First-principles data

Formula & Space group & Theory & Softest optical mode frequency at q = 0 (negative if unstable) [1/cm] \\
\hline
tetragonal CaPd$_2$Si$_2$ (calcium palladium silicide) & I4/mmm, No. 139 & PET-OMAD-S (machine-learned potential) & 119.5 \\